Computed values

* ClCs5F4 (space group C2/m): PET-MAD-S 1.6 (machine-learned potential) lowest Γ-point phonon frequency excluding acoustic modes (imaginary reported as negative) 38.22 1/cm
* ordered In0.125Ga0.875P (space group Amm2), neutral In-on-Ga antisite defect (InGa) (site 4 of 4), supercell size: 32 atoms, reference: pure elements: rSCAN (remark: doubtful: it includes the strain energy of another functional's geometry) ΔE_f 0.66 eV
* AlAs4In5P2 (space group P1): r2SCAN+D3(BJ)-ATM calculated largest E_g near the Fermi energy 0.763 eV, calculated energy separation between the highest filled and lowest empty states 0.763 eV
* α-CdP2: r2SCAN+D4 calculated largest E_g near the Fermi energy 1.624 eV, calculated energy separation between the highest filled and lowest empty states 1.624 eV; vs experiment: CdP2 (phase not stated): band gap = 2.02 eV